Simulation summary

H2 adsorbed on a full inhibitor layer of butyl(dimethylamino)dimethylsilane (bound by SiMe2(nBu)(NMe2) → SiC8H20N* + ½ H2; 2.0 per nm²) on clean (110) surface of tungsten (simulation cell cross-section 1.48 nm²) was studied in r2SCAN+rVV10, where its shortest distance from the molecule's H to the surface's H equals 2.68 Å and its net Bader charge of the adsorbed molecule equals 0.00 e.